Computed values

Task: estimate the WC result for InGa<sub>2</sub>AlO<sub>6</sub> (R3, no. 146).
Answer: formation energy per atom -2.13 eV atom⁻¹

Task: estimate the MACE-MPA-0 (machine-learned potential) result for CdZnSn<sub>2</sub>Sb<sub>4</sub> (Ama2, no. 40).
Answer: formation energy per atom -0.02 eV atom⁻¹

Q: What does DFT (r2SCAN) give for SnGeSeTe (R3m, no. 160)?
A: The formation energy per atom is -0.21 eV atom⁻¹.

Task: estimate the PBE+D3(BJ) result for NbReS2Se2 (P-6m2).
Answer: formation energy per atom -0.62 eV atom⁻¹

Q: What does MACE-MPA-0 (machine-learned potential) give for Au<sub>3</sub>Ag<sub>5</sub>Sn<sub>8</sub> (Pm, no. 6)?
A: The formation energy per atom is -0.06 eV atom⁻¹.

Task: estimate the DFT (LDA) result for Sc<sub>3</sub>Ti<sub>2</sub>N<sub>3</sub>O<sub>4</sub> (Immm, no. 71) (remark: doubtful: it includes the strain energy of another functional's geometry).
Answer: formation energy per atom -2.80 eV atom⁻¹

Task: estimate the PET-OMat-S (machine-learned potential) result for TiNiGe<sub>2</sub> (Pmn2<sub>1</sub>, no. 31).
Answer: formation energy per atom -0.32 eV atom⁻¹

Q: What does DFT (PBEsol) give for CdZrH6 (R-3m)?
A: The formation energy per atom is 0.00 eV atom⁻¹.